Simulation summary

DFT-r2SCAN gives a Lu_Hf center in baddeleyite-type hafnium oxide (minimum-energy configuration at every charge state) (remark: not checked against measurements) a trace of the relaxation volume tensor for q = -1, EF at the VBM of 5.6 Å³, a relaxation volume in charge state -1 with the Fermi level at the conduction band minimum of 4.7 Å³, a linear strain dependence of the formation energy under in-plane biaxial tension on (001), defect charge -1, Fermi level pinned at the valence band edge of -115 meV/% and a slope of defect formation energy vs. tensile strain, uniaxial stress along [100], charge -1, Fermi level at the valence band edge of -68 meV/%. r2SCAN+rVV10 gives an inhibitor layer of (diethylamino)trimethylsilane (bound by SiMe3(NEt2) → SiC7H18N* + ½ H2) on clean (110) surface of tungsten (1.48 nm² supercell) (remark: this method missed its lab check on layers' densities and losses) a saturation density of molecules, until sites are exhausted or further molecules bind over 0.9 eV more weakly than the first of 2.0 molecules per nm². RPBE ΔSCF on r2SCAN+rVV10 geometries predicts that a Si atom (bonded to 2 N and 2 C) of intact adsorbed SiMe2(NMe2)2 on adsorbate-free (111) surface of CoSi2 with Si/Co/Si as its top three atomic layers (coverage 0.91 × 10¹⁴ cm⁻²) (remark: its lab check passed, but had no case like this; the hole is probably overscreened in this small cell) has a Si 2p3/2 binding energy (referenced to the Fermi level, calibrated to one measured line) of 102.36 eV and a Si 2p3/2 binding energy shift relative to the substrate peak of 2.86 eV. r2SCAN+rVV10//rev-vdW-DF2 gives the reaction CH2CCH2* → CH2C* + CH2* on Cu(111) (remark: the same calculation in rev-vdW-DF2 missed its lab check) an activation energy from the adsorbed reactant of 1.24 eV and a transition-state energy relative to the gas-phase reactant of 0.24 eV. scalar-relativistic r2SCAN gives the N + O system (two neutral atoms in free space) (lowest-lying state found, classical elastic scattering, repulsive part of the interaction, N initially at rest, vs. O lab kinetic energy) (remark: not checked against measurements) a nuclear stopping cross-section Sn(E) at E = 214 eV of 121 eV Å², a nuclear stopping cross-section Sn(E) at E = 643 eV of 210 eV Å², a nuclear stopping cross-section Sn(E) at E = 2142 eV of 281 eV Å² and a nuclear stopping cross-section Sn(E) at E = 6427 eV of 283 eV Å². rev-vdW-DF2 gives the reaction Si2H6* + I* → SiH3SiH2* + HI* on Si-terminated TaSi2(10-12) a r(Si···H) of the scissile bond in the transition structure of 2.75 angstrom, a r(H···I) of the newly forming bond in the transition structure of 1.86 angstrom, a modulus of the imaginary harmonic frequency of the transition structure on a rigid slab of 230 cm-1, a Bader charge on the adsorbate in the transition state (net) of -0.54 e and an E_ZPE(TS) − E_ZPE(IS) of -0.11 eV. HISS gives the Vac_C–Cl_C pair in 4H-silicon carbide (C(h)–C(h) pair, M = 0 μB (q = +1), M = 1 μB (q = 0)) (remark: the carrier changes its orbital on the way; such barriers missed their lab check, and real ones can be far lower) a nonradiative electron capture barrier in the Marcus approximation, charge state +1 before capture of 0.00 eV and a Marcus hole-capture barrier, q = 0 of 1.79 eV. ωB97M-V//ωB97X-D3(BJ) gives gaseous Ir(chd) (name: (1,3-cyclohexadiene)iridium) an E(cation//cation) − E(cation//neutral) of -0.20 eV and an energy change of the anion on relaxation from the neutral geometry of -0.18 eV.